PBEsol run on Pd2Ca2Ge (C2/c) finished: formation energy = -0.78 eV/atom
MACE-MPA-0 (machine-learned potential) run on ordered LaP0.8Sb0.2 (C2/m) finished: volume = 29.1 Å³/atom
r2SCAN+rVV10 run on WMnAl2O8 (Cmmm), substitutional gallium impurity at the aluminum site, 1 out of 4 finished: substitution energy = 3.11 eV
PBEsol run on CuNi4Se8(001) surface (F-43m), t_film = 14.8 Å finished: work function = 5.22 eV
PBEsol run on Zn5Ag2Rh(100) surface (I4/mmm), t_film = 7.8 Å finished: work function = 4.48 eV
MGGAC run on infinite-layer CuSrO2 (P4/mmm) finished: density of states within about 0.4 eV of the Fermi level = 0.179 states/eV per atom
r2SCAN run on PdSc2 (Fd-3m), substitutional hafnium impurity at the scandium site (14-fold site), 1 out of 16 (remark: doubtful) finished: mean distance from the doped site to its 2 nearest neighbours = 2.775 Å
r2SCAN+D3(BJ) run on In4Se3S (R3m), neutral In vacancy (site 4 of 4), 32-atom cell (remark: doubtful: the moment doesn't fit the electron count, so bands are partly filled on this k-mesh) finished: net spin moment of the cell = 0.668 μB, largest spin moment on one atom = 0.184 μB
PBEsol run on Al3Au2NiZrSc2, (010)-oriented film, ~12 Å thick ({10-10} of the parent hexagonal lattice), outermost Au replaced by Cu finished: work function = 3.64 eV
PET-OMat-S (machine-learned potential) run on Ga2PdIrSr (P4/nmm) finished: formation energy = -0.65 eV/atom
r2SCAN+D3(BJ) run on NbTaMgBa3O9 (P3m1), neutral barium vacancy (site 2 of 3), 30-atom supercell, elemental reference states (remark: doubtful: the cell isn't fully relaxed) finished: formation energy = 10.20 eV
GW (G₀W₀@PBEsol) run on ordered GeSe0.75Te0.25 (P21/m), isolated sheet, 2 monolayers finished: calculated smallest direct gap = 1.589 eV
HSE06 run on Al2RuMo5 (P-4m2), neutral aluminum antisite on the ruthenium site, 32 atoms per supercell finished: density of states within about 0.4 eV of the Fermi level = 0.415 states/eV per atom
r2SCAN+SOC run on AlTi3 (P63/mmc), substitutional iridium impurity at the titanium site, 1 out of 18 finished: substitution energy = -0.97 eV
HSE12s run on BaZnSn2 (Cmcm), (001) surface, 4.7 Å film (remark: doubtful: it includes the strain energy of another functional's geometry) finished: surface energy = 0.60 J/m2
HSE06+D3(BJ) run on Sn3ZrS8 (P3m1), substitutional niobium impurity at the tin site (site 1 of 3), 1 out of 9 finished: calculated gap between filled and empty levels = 0.000 eV
SCAN+rVV10 run on BiYLaTe(11-20) surface (R3m), t_film = 9.0 Å finished: work function = 3.31 eV
PBEsol+DMFT run on V2Ta5C7 (R-3m), substitutional nitrogen impurity at the carbon site (site 3 of 4), doped with 14.3% nitrogen finished: largest lasting moment of a d shell in the paramagnet = 0.441 μB, largest instantaneous moment of a d shell = 1.854 μB
r2SCAN run on Ir2VNb (P4/mmm) finished: volume = 14.8 Å³/atom
PBEsol run on Zr6AlTe2 (P31m) finished: density of states within about 0.4 eV of the Fermi level = 0.760 states/eV per atom
LDA run on ordered Ge0.75Si0.25 (P3m1), substitutional bismuth impurity at the silicon site (site 1 of 4), 1 out of 12 finished: calculated gap between filled and empty levels = 0.000 eV
HSE06 run on rhombohedral Ge4Sb2Te7, neutral tellurium antisite on the antimony site, 52-atom supercell, elemental reference states (remark: doubtful: it includes the strain energy of another functional's geometry) finished: formation energy = 1.37 eV
LDA run on ordered Ir2Te0.75S2.25 (P1) finished: calculated band gap = 0.21 eV
HSE06+D3 run on PtSSe (R-3m), isolated sheet, 1 layer thick (remark: doubtful) finished: ionization energy = 6.18 eV
TASK run on ZnFePO5 (P-1) finished: largest spin moment on one atom = 4.232 μB
PBEsol run on TiHf2NbO8 (Cmm2), neutral Nb-on-Hf antisite (site 1 of 2), 24-atom cell finished: density of states within about 0.4 eV of the Fermi level = 0.387 states/eV per atom, spin polarisation near the Fermi level = 19.35 %, net spin moment of the cell = 0.895 μB, largest spin moment on one atom = 0.284 μB
r2SCAN+rVV10 run on ordered PbS0.25Se0.75 (Pmm2), substitutional indium impurity at the lead site (site 3 of 3), doped with 25% indium finished: lattice constant a = 4.235 Å, lattice constant b = 8.540 Å, lattice constant c = 6.030 Å, mean distance from the doped site to its 6 nearest neighbours = 2.970 Å, change in volume per atom = -3.724 %
HSE06+D3(BJ) run on PtSnZrSe6 (P3m1), substitutional antimony impurity at the platinum site, 1 out of 4 finished: calculated widest gap near the Fermi level = 0.578 eV, calculated gap between filled and empty levels = 0.000 eV
GAM run on Ag5Ba3(110) surface (Cmcm), t_film = 8.9 Å finished: density of states within about 0.2 eV of the Fermi level = 0.627 states/eV per atom
optPBE-vdW run on trirutile-type Ta2NiO6, substitutional molybdenum impurity at the nickel site, 1 out of 4 (remark: doubtful: it includes the strain energy of another functional's geometry) finished: substitution energy = -0.80 eV
r2SCAN+D3(BJ) run on ordered In0.5Ga0.5Se0.75Te0.25 (P1), substitutional germanium impurity at the gallium site (next to 1 Ga and 3 Se), 1 out of 8 finished: lattice constant a = 3.988 Å, lattice constant b = 6.923 Å, lattice constant c = 8.610 Å, mean distance from the doped site to its 4 nearest neighbours = 2.599 Å, change in volume per atom = 0.328 %
PBEsol run on Sn4Mg2Sr (P-1), neutral strontium vacancy, 28-atom supercell, elemental reference states finished: formation energy = 2.32 eV